Computed values

crystal, space group, theory, result
AuAgPt, P3m1, DFT (r2SCAN), average volume per atom 16 A^3/atom
La4SbAsTe2, P2/m, r2SCAN+rVV10, real part of the dielectric function at 633 nm 8.4; ε″(633 nm) 3.5
AlFe3Li4O8, R-3m, r2SCAN+U, magnetization M 0.0 μB per atom
NaTaF6, Fm-3m, r2SCAN shifted to the HSE06 gap, direct absorption edge (α = 10 μm⁻¹) 9.19 eV; α_direct at λ = 589 nm 0.00 per μm; theoretical maximum power conversion efficiency of a 0.5 μm thick solar cell from direct absorption 0.0 %
Rh3MgSc2, P4/mmm, DFT (r2SCAN), Bader volume averaged over Sc sites 9.9 Å^3; Bader volume averaged over Mg sites 5.4 Å^3; Bader volume averaged over Rh sites 23.5 Å^3
Ir2MgLa2, P4/mbm, DFT (r2SCAN), electronic density of states at the Fermi level N(EF) 0.16 per eV per atom
Ba2Se3, C2/m, r2SCAN+rVV10, valence-band hole effective mass at an angle of 20° to a 0.78 m0; hole effective mass along b 0.92 m0; hole effective mass at 20° from the normal to the ab plane 1.1 m0
Ga3Ir5, Cmmm, DFT (r2SCAN), resistivity–mean free path product along the worst axis 18.5 ×10⁻¹⁶ Ω m²
Na2S·5H2O, Cmcm, r2SCAN+rVV10, electron band mass 0.43 m0
RhLiNa2H4, Cmcm, r2SCAN shifted to the HSE06 gap, direct absorption edge (α = 10 μm⁻¹) 1.60 eV; theoretical maximum power conversion efficiency of a 0.5 μm thick solar cell from direct absorption 30.3 %
Nb2OTe4Cl10, P-1, r2SCAN+rVV10 shifted to the HSE06 gap, n∞ 2.60; electronic part of the relative permittivity (εel) 6.74; 589 nm refractive index 2.18; long-wavelength birefringence 0.634; birefringence (λ = 589 nm) 0.582; direct absorption edge (α = 1 μm⁻¹) 1.62 eV
ReEuSr2O6, C2/m, DFT (r2SCAN), average volume per atom 14 A^3/atom
RbVP2O7, P21/c, r2SCAN+U, electron band mass 9.00 m0
Zn3Ca3Si, C2/m, DFT (r2SCAN), bulk modulus K 46 GPa
ordered ScTe0.2Se0.8, Immm, DFT (r2SCAN), mean Bader effective charge QB of Sc 1.56 e; mean Bader effective charge QB of Te -1.45 e; mean Bader effective charge QB of Se -1.59 e
CuLa2TlS4, Cmcm, r2SCAN+rVV10, average volume per atom 26 A^3/atom
Sn5Pd4Mg, C2/m, DFT (r2SCAN), heat of formation -0.4 eV atom⁻¹
YbNa4Ge2Se6, C2, DFT (r2SCAN), mean Bader effective charge QB of Na 0.86 e; mean Bader effective charge QB of Yb 1.55 e; mean Bader effective charge QB of Ge 0.78 e; mean Bader effective charge QB of Se -1.09 e
Fe2ZrLaGe2C, Cm, DFT (r2SCAN), electronic density of states at the Fermi level N(EF) 0.39 per eV per atom
Mn3V2Ge2, R3m, DFT (r2SCAN), mean Bader effective charge QB of V 0.75 e; mean Bader effective charge QB of Mn 0.11 e; mean Bader effective charge QB of Ge -0.92 e
CsTlSiSe3, P-1, r2SCAN+rVV10, Se 4p PDOS per atom integrated over occupied states 4.6; centre of gravity of the occupied Se 4p states with respect to the top of the valence band -1.89 eV
K4H2S, I4_1/amd, r2SCAN+rVV10, K 3p PDOS per atom integrated over occupied states 6.0; centre of gravity of the occupied K 3p states with respect to the top of the valence band -13.14 eV; H 1s PDOS per atom integrated over occupied states 1.6; centre of gravity of the occupied H 1s states with respect to the top of the valence band -0.64 eV; S 3p PDOS per atom integrated over occupied states 5.4; centre of gravity of the occupied S 3p states with respect to the top of the valence band -0.14 eV
ZnSc2YN, P4/mmm, DFT (r2SCAN), dNN(Sc–N) 2.21 Å; dNN(Y–N) 2.36 Å; dNN(Y–Zn) 3.13 Å
CuSe2O5, Pbcn, DFT (r2SCAN), electron DOS mass mde 13 m0; conduction band effective density of states Nc at room temperature 1.2e+21 cm^-3; splitting between the lowest CB and the next like-spin CB 0.00 eV; hole mass 8.8 m0; hole DOS effective mass 11 m0; effective density of states in the valence band at room temperature 9.7e+20 cm^-3